Calculated properties

DFT-PBE run on intermetallic La4Mn (P-3m1, trigonal) finished: volume = 33 Å³/atom
r2SCAN+rVV10 run on sodium magnesium telluride (Na2MgTe2) (Ibam, orthorhombic) finished: volume = 31 Å³/atom